Computed values

potassium lead sulfide (K2Pb2S3) [C2/m, monoclinic]
functional: HISS
cell volume per atom: 32.7 A^3/atom